crystal, space group, case, experimental value, theory, remark, result
Si–O bond cleavage in Si(OH)2F-OSiH3 (a cluster model of SiO2) by OH⁻ in aqueous solution, -, "no further explicit waters, etchant at 1 mol/L, associative path", -, r2SCAN-D4/SMD//B3LYP-D4, "this method missed its lab check; the change with temperature is unreliable; with so few waters the separated reactants lie too high, so the etchant seems too reactive", log10 of the reaction rate per bond in 1/s from the Eyring equation at 80 °C with 1 M etchant 4.6
amorphous InGaZnO4 of low density (4.75 g/cm³), -, "O atom (bonded to 1 In and 1 Ga; to 2 In and 1 Ga without the defect; 1.73 Å from the defect) at interstitial H (charge -1; as a hydroxyl; nearest metals Zn at 2.5 Å, In at 2.7 Å, In at 2.7 Å, Ga at 2.9 Å and Ga at 3.6 Å)", -, LAK on r2SCAN geometries, "such values missed their lab check; a learned potential made the glass; it may ionize in a larger cell; metals trap two of the electrons, and in HSE06 such forms are almost never as stable as charge +1", ¹⁷O QCC (C_Q) -5.63 MHz
bare (100)-oriented germanium surface with asymmetric dimers in a primitive (2×2) pattern, -, "I atom (bonded to Ge of the surface) of reacted SiH2I2 (split into H2ISi (on Ge) and I (on Ge)), coverage 0.78 per nm²", -, HSE06 ΔSCF on r2SCAN+rVV10 geometries, "its lab check passed, but had no case like this; other products may be lower", "I 3d5/2 BE (vs. E_vac of the adsorbate-free surface, one-point calibration to experiment) 624.02 eV"
amorphous In-Ga-Zn-O (In:Ga:Zn = 1:1:4), -, "O atom (of a hydroxyl; neighbours Ga at 1.92 Å (which has 4 O), Zn at 2.09 Å (4 O), Zn at 2.14 Å (4 O); H at 1.004 Å; 1.0 Å from the defect) at interstitial H (charge +1; as a hydroxyl; nearest metals Ga at 2.5 Å, Zn at 2.5 Å, Zn at 2.5 Å, Zn at 2.6 Å and Zn at 2.9 Å)", -, HSE06 on r2SCAN geometries, such values missed their lab check; a learned potential made the glass, ¹⁷O QCC (C_Q) -4.48 MHz; quadrupole asymmetry parameter η 0.28
Li3Ga2 intermetallic, "R-3m, #166", r2SCAN structure, -, r2SCAN + Boltzmann transport with a constant relaxation time, this method missed its lab check on Hall coefficients for a constant mean free path, "ordinary Hall coefficient R0 at 295 K in a weak field parallel to a (negative for electron-like carriers) 1.48 ×10⁻¹⁰ m³/C; RH (ordinary, B → 0, B ∥ c, T = 295 K, negative if electron-like) 6.08 ×10⁻¹⁰ m³/C; orientation-averaged normal Hall coefficient at 295 K (low field, negative for n-type conduction) 3.02 ×10⁻¹⁰ m³/C"
Ir, Fm-3m, "1/2⟨110⟩ edge dislocation, Burgers vector 1/2⟨110⟩, line along ⟨112⟩, glide plane (111), dipole array with cores 24 Å apart", -, PBEsol, not checked against measurements, "lower bound of the signed atomic volume change (Voronoi, vs. bulk) at the core -3.4 %; upper limit of the per-atom Voronoi volume change with respect to the perfect crystal, core region 8.4 %; width of the edge displacement-difference profile between 25% and 75% of full slip 9.5 Å"
"Sn-doped Sr2TiO4 (Ruddlesden-Popper phase, 2 Ti replaced per 4 formula units)", -, "lowest arrangement found, stress-free, space group P21/c, the ideal Ruddlesden-Popper cell's axes a ≤ b", -, PBEsol, not checked against measurements, unit cell parameter a 3.973 Å; unit-cell dimension b 3.973 Å; unit cell parameter c 12.468 Å; cell volume per formula unit 98.41 Å3; average bond angle at anions shared by neighboring octahedra 174.5 deg
HfB2 (hafnium boride), "P6/mmm, #191", -, formation enthalpy = -80 kcal/mol (298 K), optB86b-vdW on r2SCAN geometries, -, formation energy per atom -1.04 eV per atom
gaseous ZrI3, -, name: zirconium triiodide, -, ωB97M-V//ωB97X-D3(BJ), not checked against measurements, adiabatic ionization energy 7.55 eV
"OH-terminated disordered RuO2 layer on Ru(0001) at 3.8 OH/nm², modelling native ruthenium oxide", -, "reaction MoCl5 → MoCl4* + Cl* at a full inhibitor layer of bis(dimethylamino)dimethylsilane (bound by SiMe2(NMe2)2 + H* → SiC4H12N* + C2H7N; 1.9 per nm²), 1.57 nm² cell, gas at 10 Pa", -, transition-state theory on optB88-vdW//r2SCAN+rVV10, "not checked against measurements; from a constrained structure, not a true saddle; its electronic state is in doubt; one patch of a glass that a learned potential made; other bonds change too; the adsorbed precursor is ionized, so this holds only at about one per cell; the product can fall back, so it assumes a further step that takes 1 s; with estimated vibrations", "log10 of the net turnover frequency in s⁻¹ at 250 °C, neglecting competing reactions 1.8; log10 of the net turnover frequency in s⁻¹ at 400 °C, neglecting competing reactions -1.9; log10 of the net turnover frequency in s⁻¹ at 550 °C, neglecting competing reactions -4.1"
single gas-phase pair of neutral Cl and Ti atoms, -, "lowest electronic state found, positive if the Ti end is positive", -, scalar-relativistic r2SCAN, -, dipole moment with the atoms 0.2 Å apart -1.05 D; dipole moment with the atoms 0.25 Å apart -1.54 D; dipole moment with the atoms 0.3 Å apart 0.86 D; dipole moment with the atoms 0.35 Å apart 0.55 D; dipole moment with the atoms 0.4 Å apart 0.82 D; dipole moment with the atoms 0.45 Å apart 5.23 D
rhombohedral GeTe, -, copper incorporated on the germanium sublattice, -, r2SCAN+rVV10, -, QTAIM charge of the Cu atom with the defect in the -1 charge state 0.20 e
amorphous In-Ga oxide (In:Ga = 3:1), -, "O atom (bonded to 4 In at 2.14 to 2.47 Å), defect-free, quenched sample 2", -, r2SCAN with semicore states, such values missed their lab check; a learned potential made the glass, ¹⁷O QCC (C_Q) -1.85 MHz
clean (0001) surface of Ru, -, "reaction Co(C5H5)(CO)* → Co(C5H5)* + CO* (further dissociation; following CoCp(CO)2 → Co(C5H5)(CO)* + CO*; the grafted Co is bonded to three Ru of the surface), 1.01 nm² cell", -, r2SCAN+rVV10, not checked against measurements, reaction energy (ΔE_rxn) 0.29 eV
amorphous In-Ga-Zn-O (In:Ga:Zn = 2:1:2), -, "Ga atom (neighbours O at 1.86, 1.87 and 1.87 Å; nearest metal In at 3.04 Å; 1.59 Å from the defect) with the most spin in its sphere at an O vacancy (charge +1; the missing O was bonded to 2 Ga and 1 Zn; nearest metals Ga at 1.6 Å, Zn at 2.2 Å, Ga at 2.7 Å, Zn at 2.9 Å and Ga at 3.4 Å)", -, r2SCAN, not checked against measurements; a learned potential made the glass; this method's Ga and In couplings were 30 to 70% too small in two measured radicals; the isotropic part lacks core polarization; this form is never the stable one in HSE06, ⁶⁹Ga isotropic HFC constant 2319 MHz; principal ⁶⁹Ga hyperfine coupling constant of smallest magnitude 2246 MHz; gallium-69 principal hyperfine parameter A of intermediate magnitude 2247 MHz; ⁶⁹Ga HFC tensor principal value of greatest magnitude 2466 MHz
H interstitial in amorphous In-Ga-Zn-O (In:Ga:Zn = 3:2:1), -, 174-atom sample no. 7, -, HISS + transition-state theory with r2SCAN prefactors, "a learned potential made the glass; the activation energy is too high, to judge by measurements", "log10 of the defect diffusivity in cm²/s, charge +1, 100 °C -19.8; log10 of the defect diffusivity in cm²/s, charge +1, 200 °C -15.9; log10 of the defect diffusivity in cm²/s, charge +1, 300 °C -13.3; log10 of the defect diffusivity in cm²/s, charge +1, 400 °C -11.5"